Computed values

RaSc₂O₂ (I4/mmm, No. 139) / r2SCAN+rVV10 / volume: 24.8 Å³ per atom
LaRhPdGe₂ (P4/nmm, No. 129) / r2SCAN meta-GGA / volume: 19.0 Å³ per atom
Cs7MnPd4I24 (Cm) / HSEsol / volume: 39.5 Å³ per atom
HfSnO₄ (P2/c, No. 13) / r2SCAN meta-GGA / volume: 12.1 Å³ per atom
Ta₃AsTe₃ (P6₃/m, No. 176) / r2SCAN meta-GGA / volume: 23.9 Å³ per atom
Ag4SiSe4 (I-4) / r2SCAN meta-GGA / volume: 22.4 Å³ per atom
Cd4BeTe5 (Imm2) / r2SCAN+rVV10 / volume: 31.9 Å³ per atom
V₂SiO₅ (P1̄, No. 2) / r2SCAN meta-GGA / volume: 10.3 Å³ per atom
Sc₄GeS₂ (Cmcm, No. 63) / r2SCAN+rVV10 / volume: 19.2 Å³ per atom
YPtCu (Cmcm, No. 63) / r2SCAN+rVV10 / volume: 18.4 Å³ per atom
Na₂₄Er₇SbBr₄₈ (P1̄, No. 2) / r2SCAN+rVV10 / volume: 28.4 Å³ per atom
Y3C (Immm) / vdW-DF3-opt2 / volume: 24.8 Å³ per atom